| crystal | symmetry | case | functional | remark | result | measured |
|---|---|---|---|---|---|---|
| Pt₂NiAl₃ | P-4m2 | at 12 GPa | r2SCAN | - | lattice constant a 3.965 Å; lattice constant c 5.860 Å; density 9.552 g/cm³; mean distance to the nearest neighbour 2.464 Å; shortest distance from Ni to its first shell of neighbours 2.468 Å; longest distance from Ni to its first shell of neighbours 2.468 Å | - |
| Li4CrFe3O8 | P2/m | -2.4% biaxial strain in the (001) plane | r2SCAN | - | lattice constant a 4.963 Å; lattice constant b 5.730 Å; lattice constant c 5.142 Å; density 4.502 g/cm³; mean distance to the nearest neighbour 2.022 Å; shortest distance from Li to its first shell of neighbours 2.088 Å | - |
| ZrV₂C | Cmcm | +2.4% biaxial strain in the (010) plane | r2SCAN | - | lattice constant a 3.252 Å; lattice constant b 9.094 Å; lattice constant c 7.173 Å; density 6.423 g/cm³; mean distance to the nearest neighbour 2.313 Å; shortest distance from C to its first shell of neighbours 2.232 Å | - |
| Y3Fe5O12 | Ia-3d | - | r2SCAN | - | lattice constant a 12.41 Å; density 5.128 g/cm³; mean distance to the nearest neighbour 1.964 Å | a = 12.376 Å, density = 5166 kg/m³ (garnet) |
| La3Mg4Lu | P4/mmm | +2.25% biaxial strain in the (001) plane | r2SCAN | - | lattice constant a 3.972 Å; lattice constant c 15.41 Å; density 4.705 g/cm³; mean distance to the nearest neighbour 3.380 Å; shortest distance from La to its first shell of neighbours 3.439 Å; longest distance from La to its first shell of neighbours 3.972 Å | - |
| Sc₃IrO₆ | R-3 | +0.5% biaxial strain in the (0001) plane | r2SCAN | - | lattice constant a 8.924 Å; lattice constant c 10.34 Å; density 5.913 g/cm³; mean distance to the nearest neighbour 2.067 Å; shortest distance from Ir to its first shell of neighbours 2.061 Å; longest distance from Ir to its first shell of neighbours 2.095 Å | - |
| stibine | Ama2 | - | rev-vdW-DF2 | doubtful | lattice constant a 7.080 Å; lattice constant b 7.346 Å | - |
| CsLiTeBr₄Cl₂ | C2 | at 4 GPa | HSE06 | - | lattice constant a 6.366 Å; lattice constant b 12.12 Å; lattice constant c 7.055 Å; density 4.034 g/cm³; mean distance to the nearest neighbour 2.598 Å; shortest distance from Cs to its first shell of neighbours 3.139 Å | - |